First-principles data

| compound | case | theory | remark | result |
|---|---|---|---|---|
| clean TiN(100) | C atom (in C3H8N; bonded to 3 H and C) of the adsorbed product of the step Hf(NEtMe)4 → Hf(NEtMe)3* + NEtMe*, adsorbate coverage of 0.86 per nm² | r2SCAN+rVV10 | the product may have lower forms | minimum bond distance r_min(C–H) 1.09 Å; largest bonded C–H distance 1.10 Å; r(C-C) 1.53 Å; vertical distance above the highest heavy atom of the adsorbate-free surface 3.2 Å |
| α-cristobalite SiO2(101) surface with 4.9 single silanol groups per nm² | C atom (in C3H9NSi; bonded to 3 H and N; one of 2 alike) of the adsorbed product of the step O-SiMe2(NMe2)* + H → O-SiMe(NMe2)* + CH4 (earlier: SiMe2(NMe2)2 binds at O-H and loses NMe2 as HNMe2), adsorbate coverage of 0.61 per nm² | r2SCAN+rVV10 | the product may have lower forms | minimum bond distance r_min(C–H) 1.09 Å; largest bonded C–H distance 1.10 Å; d(C–N) 1.47 Å; vertical distance above the highest heavy atom of the adsorbate-free surface 1.7 Å |
| aminated (001) surface of monoclinic HfO2 with 3.8 bridging NH2 and 3.8 bridging OH groups per nm² | C atom (in C3H9Si; bonded to 3 H and Si; one of 3 alike) of the adsorbed product of the step N-H* + SiMe3(NMe2) → N-SiMe3* + HNMe2, adsorbate coverage of 0.95 per nm² | r2SCAN+rVV10 | the surface is metastable, as it has a lower form; the product may have lower forms | minimum bond distance r_min(C–H) 1.09 Å; largest bonded C–H distance 1.10 Å; d(C–Si) 1.87 Å; vertical distance above the highest heavy atom of the adsorbate-free surface 2.4 Å |
| Ir(111), with a quarter layer of O in fcc hollows (2×2) | C atom (bonded to 3 H and N; one of 8 alike) of intact adsorbed Hf(NMe2)4, coverage 0.98 per nm² | r2SCAN+rVV10 | - | minimum bond distance r_min(C–H) 1.09 Å; largest bonded C–H distance 1.10 Å; d(C–N) 1.48 Å; vertical distance above the highest heavy atom of the adsorbate-free surface 1.7 Å |
| clean NiAl(110) | C atom (bonded to 3 H and N; one of 6 alike) of intact adsorbed SiH(NMe2)3, adsorbate coverage of 1.08 per nm² | r2SCAN+rVV10 | at best metastable, as a reacted form is lower | minimum bond distance r_min(C–H) 1.09 Å; largest bonded C–H distance 1.10 Å; d(C–N) 1.48 Å; vertical distance above the highest heavy atom of the adsorbate-free surface 3.0 Å |
| p(2×1)-O/Mo(110) (0.5 ML, threefold hollow) | C atom (in C4H10Ga; bonded to 2 H, C and Ga; one of 2 alike) of reacted GaEt3 (split into C4H10Ga (on O) and C2H5 (on Mo)), adsorbate coverage of 0.89 per nm² | r2SCAN+rVV10 | other products may be lower | minimum bond distance r_min(C–H) 1.09 Å; largest bonded C–H distance 1.10 Å; r(C-C) 1.53 Å; d(C–Ga) 1.96 Å; vertical distance above the highest heavy atom of the adsorbate-free surface 2.6 Å |
| hydroxylated α-Al2O3(0001), with 15.3 bridging OH per nm² | C atom (in a molecule with no bond to the surface; bonded to 3 H and C; one of 2 alike) of intact adsorbed acetylacetone (enol), coverage 0.73 per nm² | r2SCAN+rVV10 | - | minimum bond distance r_min(C–H) 1.09 Å; largest bonded C–H distance 1.10 Å; r(C-C) 1.49 Å; vertical distance above the highest heavy atom of the adsorbate-free surface 3.0 Å |
| amorphous InGaZnO4 with 6.9 OH groups/nm² | C atom (in C2H6Al; bonded to 3 H and Al; one of 2 alike) of reacted AlMe3 (split into C2H6Al (on O) and CH3 (on Ga)), adsorbate coverage of 0.86 per nm² | r2SCAN+rVV10 | one small patch, and a learned potential made the glass; the surface is metastable, as it has a lower form; other products may be lower | minimum bond distance r_min(C–H) 1.09 Å; largest bonded C–H distance 1.10 Å; d(C–Al) 1.97 Å; vertical distance above the highest heavy atom of the adsorbate-free surface 1.3 Å |